Compound  Space group  System  Functional  Computed maximum bandgap in the neighbourhood of the Fermi energy [eV]  Computed occupied-unoccupied gap [eV]
tetragonal Ba2RuN2  No. 139  neutral interstitial barium, supercell of 25 atoms  optPBE-vdW  0.236  0.000